DFT results

Task: estimate the r2SCAN+U result for LuMnF7 (space group P21/m).
Answer: magnetic moment per atom 0.00 Bohr magnetons per atom